Computed values

1. ZnLaSi (P-6m2): PBEsol density of states within about 0.2 eV of the Fermi level 0.892 states/eV per atom, mean Fermi velocity 2.850 10⁵ m/s
2. Cu2BaP4 (Fddd): PBEsol volume 18.2 Å³ per atom
3. IrTi (Cmcm): HSE06 (remark: doubtful: it includes the strain energy of another functional's geometry) formation energy -1.04 eV per atom
4. NbTi(101) slab (P4/nmm), d_slab = 11.6 Å: PBEsol work function 3.89 eV
5. RbAgS3 (C2/c), (001) surface, 7.0 Å film: PET-OMat-S (machine-learned potential) surface energy 0.06 J/m²
6. MgMnF4 (C2/c): HSE06 shortest distance between two atoms 1.963 Å
7. Al6MoNb (C2/m), zirconium substitutional on niobium, 1 in every 4 substituted: optB88-vdW density of states within about 0.4 eV of the Fermi level 0.277 states/eV per atom, spin polarisation near the Fermi level 16.00 %, net spin moment of the cell 1.754 μB, largest spin moment on one atom 0.375 μB
8. MgLa3Zn4 (R-3m): MS1 theoretical band gap 0.00 eV